Within PBEsol on HSE06 geometries, a Be interstitial defect adjacent to a Li-on-Ga substitution in α-GaN (charge +1, spin 1/2, about Cs symmetry, nucleus: Ga with 4 N at 1.89 to 2.03 Å and 1 Li at 2.28 Å, 2.03 Å from the atom with the most spin) is found to have a ⁶⁹Ga quadrupole coupling constant of 26.8 MHz and a spin density integrated over the atom's Voronoi cell of 0.002 electrons.

Within r2SCAN on HSE06 geometries, a Re-on-Ga substitution in beta-Ga2O3 (charge +2, spin 1, on the Ga site with 6 O at a mean 2.00 Å, about C1 symmetry, nucleus: Ga with 6 O at 1.90 to 2.12 Å, 3.13 Å from the atom with the most spin) is found to have a ⁶⁹Ga quadrupole coupling constant of 16.8 MHz and a spin density integrated over the atom's Voronoi cell of 0.015 electrons.